2×2 In adatom structure of clean InN(0001), reaction H2(g) → H* + H* (dissociative adsorption; H goes to the In adatom and H to the In rest atom) at an adatom and the nearest rest atom (bare In and bare In), 1.30 nm² slab cell | r2SCAN+rVV10 (remark: this method missed its lab check on barriers; its electronic state is in doubt; the path was followed in a higher electronic state) | reverse reaction barrier 1.17 eV
gaseous MnC8H28N2Si4 in the saturated vapor over solid Mn2(C4H14NSi2)4 (C4H14NSi2 has SMILES C[SiH](C)[N-][SiH](C)C), molecular crystal in the P-1 structure, primitive cell of 1 formula unit | r2SCAN+rVV10//rev-vdW-DF2 (remark: the same calculation in rev-vdW-DF2 missed its lab check on differences between like compounds; melting and decomposition are ignored; the crystal's bond lengths may be wrong, to judge by measurements; a very soft mode may overstate the entropy and pressure) | mole fraction in the saturated vapor at a total pressure of 1 Torr 0.12
monoclinic zirconium(IV) oxide, vanadium replacing Zr, charge -1, spin 1, about C1 symmetry, nucleus: O with 3 Zr at 2.13 to 2.21 Å and 1 V at 2.33 Å, 2.33 Å from the atom with the most spin | DD-PBE0 on HSE06 geometries | ¹⁷O Fermi contact term 1.21 MHz | electron–nuclear dipolar coupling constant T for ¹⁷O (A∥ = A<sub>iso</sub> + 2T) 0.81 MHz | e²qQ/h for ¹⁷O -0.48 MHz | Voronoi spin population of the atom 0.000 electrons
diffusion of the pair of substitutional Cu and a vacancy on Si sites along the (103)[010] symmetric tilt grain boundary in C11b WSi2 | DFT (PBEsol) (remark: not checked against measurements) | migration barrier along [010] 1.78 eV | migration barrier along [-301] 2.95 eV | excess migration barrier over bulk for the easiest direction 1.14 eV | migration barrier in the easiest direction minus the bulk's, plus the segregation energy -1.11 eV
W2C in P-31m, N trapped at a vacancy of W, N next to 5 W and 2 C, including the vacancy's formation, N taken from NH3 with release of H2, removed W referred to the pure element | r2SCAN meta-GGA (remark: not checked against measurements) | solution energy E<sub>sol</sub> excluding zero-point energy 2.35 eV | ZPE-corrected solution energy 1.93 eV
m-HfO<sub>2</sub>(010) between Mo(110) electrodes, O atom (bonded to 4 Hf at 2.10 to 2.33 Å; 2.4 Å from the defect's centre; 4.1 Å into the monoclinic HfO2(010) from the electrode's outer plane) at H on O's site (1.8 Å into the monoclinic HfO2(010) from the electrode's outer plane) in a stack | PBEsol ΔSCF on r2SCAN geometries (remark: atoms' shifts narrowly missed their lab check; one small model of the interface; atoms move off their sites; the shift's zero is unsure by a few tenths of an eV) | binding-energy shift of the O 1s photoelectron line from its mean position in defect-free m-HfO<sub>2</sub>(010) at 3–5.5 Å from the metal 0.08 eV | frozen-orbital (initial-state) contribution to the O 1s BE shift relative to the mean line of defect-free monoclinic HfO<sub>2</sub>(010) at 3–5.5 Å from the metal 0.13 eV | core-hole screening contribution to the O 1s BE shift, referenced to the average over sites 3–5.5 Å from the metal in defect-free m-HfO<sub>2</sub>(010) -0.05 eV
a-InZnO (In:Zn = 1:1), O atom (bonded to 3 In and 1 Zn; 3.65 Å from the defect) at interstitial H (charge -1; as a hydroxyl; nearest metals In at 2.5 Å, In at 2.7 Å, In at 2.8 Å, In at 2.8 Å and In at 3.1 Å) | r2SCAN meta-GGA (remark: such values missed their lab check; a learned potential made the glass; it may ionize in a larger cell; metals trap two of the electrons, and in HSE06 such forms are almost never as stable as charge +1; the sign means little, as η is near 1) | ¹⁷O quadrupolar coupling constant C_Q -1.78 MHz | electric field gradient asymmetry parameter 0.94
Mg2 adsorbed on single-layer 1T-PtSe<sub>2</sub>, best structure from the search, no reaction with the substrate | DFT (PBEsol) (remark: the same calculation in r2SCAN+rVV10 missed its lab check) | energy per atom to break the cluster up completely into isolated adatoms on the surface 0.00 eV | adatom detachment energy (one atom, final state an isolated adatom) -0.01 eV | per-atom energy with the bulk metal as zero 0.76 eV | E<sub>bind</sub> per atom, free-atom reference (positive = stable) 0.96 eV
reaction HI* → H* + I* on Ir(111) precovered with 1.9 (Cp) per nm², simulation cell of 1.61 nm² in the surface plane | harmonic transition-state theory on rev-vdW-DF2 (remark: this method missed its lab check on clean surfaces' barriers; the layer has a lower arrangement that the search missed; counts from the reactant's rearranged layer; the top may be too high, as its layer is in a higher form than the reactant's; the saddle is mainly another motion than the bond's breaking) | lg(k<sub>rev</sub>/s⁻¹) at 300 °C, site-normalised, unit coverages -4.1
(2×1)-reconstructed Ge(100) surface with each dimer atom capped by one H, F atom (bonded to Ge of the surface; 0.7 Å above the adsorbate-free surface's top heavy atom) of reacted ClF3 (split into ClF (on H) and 2 × F (on Ge)), 0.78 nm⁻² coverage | PBEsol ΔSCF on r2SCAN+rVV10 geometries (remark: other products may be lower) | E<sub>B</sub>(F 1s) (adsorbate-free surface E<sub>vac</sub> = 0, calibrated to one experimental line) 689.07 eV
SiFN(CH<sub>3</sub>)<sub>2</sub>(ads) → N(CH<sub>3</sub>)<sub>2</sub>(ads) + SiF(ads) on NiSi(010) (Ni–Si termination, axis order b < a < c) | optB88-vdW//rev-vdW-DF2 (remark: the same calculation in rev-vdW-DF2 missed its lab check) | barrier height from the adsorbed reactant to the transition state 0.30 eV
Pt monomer at an A step (square microfacet) on Au(111) | r2SCAN+rVV10 | E<sub>step</sub> − E<sub>terrace</sub> (adatom at the lower step edge) -1.164 eV
a-InZnO (In:Zn = 1:5), Zn atom (bonded to 4 O; 3.12 Å from the defect) at an O vacancy holding one H (charge +1; as H on metal; the missing O was bonded to 4 Zn; nearest metals Zn at 1.9 Å, Zn at 2.0 Å, Zn at 2.1 Å, Zn at 3.1 Å and Zn at 3.1 Å) | r2SCAN meta-GGA (remark: such values missed their lab check; a learned potential made the glass) | nuclear quadrupole coupling constant C_Q of ⁶⁷Zn 21.3 MHz | electric field gradient asymmetry parameter 0.73
α-aluminum(III) oxide, Ni replacing Al, charge 0, spin 1/2, about C1 symmetry, nucleus: Ni with 6 O at 1.87 to 2.01 Å, part of the defect and with the most spin | HSE06 hybrid DFT (remark: transition-metal guests' couplings missed their lab check; the orbital term is left out, and may be large) | ⁶¹Ni anisotropic hyperfine interaction constant b (A<sub>∥</sub> = a + 2b) 75.3 MHz
H<sub>2</sub>O<sub>2</sub>* → 2 OH* on Mo(110) with 2.3 EtCp/nm² preadsorbed, simulation cell of 1.75 nm² in the surface plane | RPBE//rev-vdW-DF2 (remark: no saddle, as the path falls straight to the products) | height of the proposed path's energy maximum above the individually adsorbed products 4.92 eV
Sr/Sn co-substituted AlN in the layered hexagonal phase, kept flat, with cation-site fractions of 12.5% and 12.5%, respectively, zero stress, one Al<sub>36</sub>Sr<sub>6</sub>Sn<sub>6</sub>N<sub>48</sub> special quasirandom structure (SQS) | DFT (PBEsol) (remark: the same calculation in HSE06 missed its lab check) | calculated band gap E<sub>g</sub> (counting any defect levels) 1.37 eV
δ-ZnCl<sub>2</sub>(100) surface, reaction Zn(PEt3)* + PEt3(g) → Zn(PEt3)2* at a top Zn atom (originally bonded to 4 Cl), lateral cell area of 1.82 nm² | ωB97M-V//r2SCAN+rVV10 (remark: not checked against measurements) | reaction energy for uptake of the ligand -0.91 eV
splitting of surface-bound Si<sub>3</sub>H<sub>8</sub> into adsorbed SiH<sub>3</sub>SiHSiH<sub>3</sub> and one hydrogen adatom on the silicon-terminated (110) face of Mo<sub>3</sub>Si precovered with 8.9 chlorine atoms per square nanometer, simulation cell of 1.35 nm² in the surface plane | optB88-vdW//rev-vdW-DF2 (remark: not checked against measurements; the layer rearranges into a higher form than its reference, and a lower one may exist) | ΔE<sub>r</sub> (each adsorbed species calculated separately) 0.74 eV
gaseous Zr(tBu)(OMe)3, name: (tert-butyl)trimethoxozirconium | binary-encounter-Bethe (BEB) theory on Hartree-Fock orbitals with an ωB97M-V threshold (remark: not checked against measurements) | total ionisation cross section σ<sub>ion</sub> for 8 eV electrons 0.0865 Å² | total ionisation cross section σ<sub>ion</sub> for 10 eV electrons 0.570 Å² | total ionisation cross section σ<sub>ion</sub> for 12 eV electrons 1.05 Å² | total ionisation cross section σ<sub>ion</sub> for 15 eV electrons 3.35 Å² | total ionisation cross section σ<sub>ion</sub> for 20 eV electrons 8.94 Å² | total ionisation cross section σ<sub>ion</sub> for 30 eV electrons 17.8 Å²
a-InGaZnO (In:Ga:Zn = 3:1:1), Ga atom (bonded to 4 O; to 5 O without the defect; 3.91 Å from the defect) at an O vacancy (charge 0; the missing O was bonded to 2 In and 2 Zn; nearest metals In at 1.6 Å, In at 1.8 Å, Zn at 2.3 Å, Zn at 2.5 Å and Zn at 3.2 Å) | LAK on r2SCAN geometries (remark: such values missed their lab check; a learned potential made the glass; includes a lasting rearrangement of the glass) | C_Q (e²qQ/h) of ⁷¹Ga -27.2 MHz
amorphous In-Ga-Zn oxide (In:Ga:Zn = 2:3:1), O atom (neighbours Ga at 1.87 Å (which has 4 O), Ga at 1.93 Å (4 O), Ga at 1.94 Å (5 O); 2.69 Å from the defect) at an O vacancy (charge +2; the missing O was bonded to 1 In, 2 Ga and 1 Zn; nearest metals Zn at 2.2 Å, Ga at 2.3 Å, Ga at 2.3 Å, In at 2.5 Å and Ga at 3.3 Å), 1 eV broadening, energy scale calibrated to ZnO's measured peak | r2SCAN with half a core hole (remark: such values missed their lab check; a learned potential made the glass; includes a lasting rearrangement of the glass) | O K-edge absorption onset at a cross section of 0.25 Mb 532.71 eV | absorption-weighted mean photon energy ⟨E⟩ at the O K edge from 528 to 548 eV 539.28 eV | O K-edge XAS peak position (1st of 3 peaks) 535.5 eV | energy of the 2nd of 3 peaks in the O K-edge XANES 539.0 eV | O K-edge XAS peak energy E<sub>peak</sub> (3rd of 3) 545.8 eV
w-aluminium nitride, complex formed by Zn replacing Al and a vacancy on the N sublattice, total magnetic moment 1 μB for q = -1 and 0 μB for q = -2 | r2SCAN meta-GGA (remark: one charge would lose its carrier to a band) | generalized coordinate change ΔQ, charge states -1/-2 1.69 amu^½ Å | max. atomic displacement, -1/-2 0.14 angstrom
a free-standing (011) film of 8 cation layers cut from polar orthorhombic (Pca21) HfO2, polar axis c, bare | HSE06 on r2SCAN+rVV10 geometries (remark: not checked against measurements; it may have no barrier to the lower form; only metastable; the k-mesh can miss a band edge) | ionization energy at the positive polar face 4.99 eV | IP on the negative side of the polarization 7.17 eV | depth of the conduction band minimum below the vacuum level of the positive polar face 1.54 eV | EA of the negatively polarized surface 3.73 eV | calculated band gap E<sub>g</sub> (counting any surface states) 3.44 eV
rutile titanium(IV) oxide in No. 136, complex formed by F replacing O and Mg replacing Ti, charge 0, spin 1/2, about C1 symmetry, nucleus: O with 3 Ti at 1.92 to 2.05 Å, 2.77 Å from the atom with the most spin, mean of 2 alike | PBEsol on HSE06 geometries (remark: this charge is never the stable one) | ¹⁷O Fermi contact term -2.33 MHz | electron–nuclear dipolar coupling constant T for ¹⁷O (A∥ = A<sub>iso</sub> + 2T) -5.04 MHz | e²qQ/h for ¹⁷O 1.08 MHz | Voronoi spin population of the atom 0.031 electrons